Simulation summary

Within DFT-PBEsol, Ga2AlP3 in P3m1 (-2% uniaxial strain along [0001]) is found to have a mean transverse strain of 0.416 %. Within DFT-PBEsol, GaAl₂PAs₂ in P3m1 ([0001] axis strained uniaxially by +0.5%) is found to have a mean transverse strain of -0.099 %. Within DFT (r2SCAN), Pb2TiRuO6 in I4/m (-1.6% uniaxial strain along [001]) is found to have a mean transverse strain of 0.552 %. Within DFT-PBE, ZrMoN₂ in P6̄m2 ([11̄00] axis strained uniaxially by +0.5%) is found to have a mean transverse strain of -0.159 %. AlB2-type YB₂ in P6/mmm ([11̄00] axis strained uniaxially by +1.5%) was studied in DFT-PBEsol, where its mean transverse strain equals -0.219 %. Within DFT-PBEsol, Ga₅Al₃N₈ in P3m1 ([11̄00] axis strained uniaxially by -0.5%) is found to have a mean transverse strain of 0.123 %. Within rev-vdW-DF2, Ge₂BiSbS₅ in R3m ([11̄00] axis strained uniaxially by +4.5%) is found to have a mean transverse strain of -1.334 %. GaAl₂Sb₃ in I4̄m2 ([001] axis strained uniaxially by -0.5%) was studied in DFT-PBEsol, where its mean transverse strain equals 0.166 %. Within DFT (r2SCAN), Y3InN4 in R-3m (-1.6% uniaxial strain along [0001]) is found to have a mean transverse strain of 0.342 %. Within DFT-PBE, Zr3GeO8 in I-42m (-2% uniaxial strain along [110]) is found to have a mean transverse strain of 0.686 %. CsKHCl in P4mm (+2.4% uniaxial strain along [001]) was studied in DFT-PBEsol, where its mean transverse strain equals -0.449 %. Within DFT (r2SCAN), TiTaNbC₃ in I4mm ([110] axis strained uniaxially by -1%) is found to have a mean transverse strain of 0.166 %. Within DFT (LDA), MgZnCu in Imma (+2.4% uniaxial strain along [100]) (remark: doubtful) is found to have a mean transverse strain of -0.514 %. Within DFT-PBEsol, PdPtTe₂ in P3̄m1 ([11̄00] axis strained uniaxially by -1.2%) is found to have a mean transverse strain of 0.509 %. Within PBE+D3(BJ), WMo₂S₆ in P3m1 ([112̄0] axis strained uniaxially by -1%) is found to have a mean transverse strain of 0.213 %. MgZnO₂ in P4/mmm ([110] axis strained uniaxially by -0.8%) was studied in DFT-PBE, where its mean transverse strain equals 0.265 %. Within DFT-PBEsol, h-WO₃ in P6/mmm ([11̄00] axis strained uniaxially by +2%) is found to have a mean transverse strain of -0.259 %. Within DFT (r2SCAN), SnGe₅Si₂ in P3m1 ([0001] axis strained uniaxially by -1.5%) is found to have a mean transverse strain of 0.231 %. Cu7Al2Ga2 in P-6m2 (+2% uniaxial strain along [1-100]) was studied in DFT-PBE, where its mean transverse strain equals -0.556 %. Al₂PSb in R3m ([0001] axis strained uniaxially by -1%) was studied in DFT-PBE, where its mean transverse strain equals 0.216 %. BaBiO₂Br in I4mm ([110] axis strained uniaxially by -1%) was studied in DFT-PBEsol, where its mean transverse strain equals 0.252 %. 1T-SnSe₂ ([11̄00] axis strained uniaxially by +1%) was studied in PBE+D3(BJ), where its mean transverse strain equals -0.335 %. Within DFT (r2SCAN), ZnS in P3m1 ([11̄00] axis strained uniaxially by +0.8%) is found to have a mean transverse strain of -0.228 %. Within DFT-PBE, PdAuSn₂ in P3̄m1 ([0001] axis strained uniaxially by +1.5%) is found to have a mean transverse strain of -0.496 %.